Simulation summary

Formula & Space group & Theory & Remark & Result \\
\hline
Ag5 In3 O4 & Cm & DFT (r2SCAN) & doubtful: the gap is so narrow that the bands may be crossed or inverted & calculated smallest direct gap 0.161 eV \\
Co1 Ge1 Pt3 Si3 & Pm & DFT (LDA) & - & enthalpy of formation -0.64 eV atom⁻¹ \\